Simulation summary

When trigonal Hg1 Pb7 Se7 Te1 (#156) is calculated with PBEsol, the density of states within about 0.4 eV of the Fermi level is 0.144 states/eV per atom.
When Ag2AlGaSe4 (I-4) is calculated with HSE06, the formation energy is -0.7 eV/atom.